Within hybrid DFT (HSE06), a (100) slab of Pd2Pt8Rh (C2/m) (13.6 Å film) is found to have a work function of 5.1 eV.
ordered In0.75Ga0.25P0.25As0.75 (Cm) was studied in hybrid DFT (HSE06), where its lattice constant a equals 13.95 Å, its lattice constant b equals 4.207 Å, its lattice constant c equals 7.284 Å, its density equals 5.282 g/cm³, its mean distance to the nearest neighbour equals 2.520 Å and its β of the conventional cell equals 99.88 °.
Within DFT (r2SCAN), a (110) slab of MnKRbF6 (F-43m) (5.9 Å film) is found to have an electron affinity of 4.2 eV.
The (010) surface of Sc4CN (C2/m) (8.1 Å film) was studied in hybrid DFT (HSE06) (remark: doubtful: it includes the strain energy of another functional's geometry), where its surface energy equals 2.0 J/m².
Within PET-OMat-S (machine-learned potential), Pb4SnSe2Te3 (Imm2) is found to have a formation energy of -0.4 eV per atom.
Cu on the Ni site in NiYbSb half-Heusler (1 in 8) was studied in DFT-PBEsol (remark: doubtful), where its substitution energy equals 0.0 eV.
Within DFT-PBEsol, a neutral Al-on-Ag antisite defect in Al2AgCo2 (R3m) (35-atom cell, from the pure elements) is found to have a formation energy of -1.0 eV.
Within r²SCAN+SOC, Bi on the Ge site in MoTiSiGe (Pmm2) (1 in 8) is found to have a density of states within about 0.4 eV of the Fermi level of 0.606 states/eV per atom.
Sn3Hg2CdAg6S6Se6 (P1) was studied in PET-OMAD-S (machine-learned potential), where its shear modulus (Hill average) equals 13.18 GPa, its Young's modulus (Hill average) equals 36.37 GPa, its highest zone-centre vibration of the computed cell equals 324.6 cm⁻¹, its energy of mixing from Ag2HgSnS2Se2 and Ag2CdSnS2Se2 in the P1 structure equals 0.220 meV/atom, its Poisson's ratio (Hill average) equals 0.380 and its longitudinal speed of sound in a polycrystal equals 3.391 km/s.
Zn substituting for Ga (site 1 of 7) in Ga7P2Sb5 (Cm) (1 in 21) was studied in DFT-PBEsol, where its substitution energy equals 0.5 eV.
A neutral Y-on-Sc antisite defect in ScY3Mg2 (P4/mmm) (54-atom cell) was studied in DFT (r2SCAN) (remark: doubtful: the result may have an error that comes from the set-up or the analysis), where its mean outward shift of the defect site's first shell of neighbours equals 0.045 Å.
Within AM05, Mg8O2AsS5 (P1) (close pair) (remark: doubtful: it includes the strain energy of another functional's geometry) is found to have an interaction energy of the pair (negative for attraction) of -1.509 eV.
Within DFT (LDA), Cd2Pb5LiTe8 (P1) (far pair) (remark: doubtful: it includes the strain energy of another functional's geometry) is found to have an interaction energy of the pair (negative for attraction) of -0.043 eV.
Within OFR2, Bi on the Si site in Ba3SiO5 (P-43m) (1 in 4) is found to have a calculated widest gap near the Fermi level of 1.869 eV and a calculated gap between filled and empty levels of 0.577 eV.
Within PET-OMat-S (machine-learned potential), Al2V3Ti5N6 (P3m1) is found to have a shear modulus (Hill average) of 130.7 GPa, a Young's modulus (Hill average) of 322.3 GPa, an elastic constant C11 of 366.1 GPa, an elastic constant C12 of 110.5 GPa, an elastic constant C13 of 125.5 GPa and an elastic constant C33 of 354.7 GPa.
Within hybrid DFT (HSE06), Al9CuMoW (P312) is found to have a density of states within about 0.4 eV of the Fermi level of 0.400 states/eV per atom.